Simulation summary

r²SCAN+rVV10 predicts that the band of the N-H stretch of NH bonded to Hf and Si (one mode per cell) at the reacting site after the step N-H* + N-Hf(NH2)3* → (N)2Hf(NH2)2* + NH3 (earlier: HfCl4 binds at N-H and loses Cl as HCl, then NH3 replaces the grafted group's Cl with NH2, releasing HCl (three times)) on β-Si3N4(0001) surface terminated with 6.0 NH2 and 6.0 NH per nm² (cell area 1.5 nm²) (remark: the product may have lower forms) has a ⟨d⟩ of the stretching bonds of 1.020 angstrom and a bond-projected interatomic force constant in Cartesian coordinates of 39.5 eV/Å². r²SCAN+rVV10 gives the band of the symmetric Ru-C stretch of CH bonded to two C and Ru (mixed with the Ru-O stretch of OH bonded to Ru and Si; one mode per cell) at the reacting site before the step O-H* + O-Ru(C5H5)* → (O)2Ru* + CpH (earlier: RuCp2 binds at O-H and loses Cp as CpH) on amorphous SiO2 with 4.1 OH/nm² (cell area 1.5 nm²) (remark: one small patch, and a learned potential made the glass) a ⟨d⟩ of the stretching bonds of 2.108 angstrom and a bond-projected interatomic force constant in Cartesian coordinates of 9.0 eV/Å².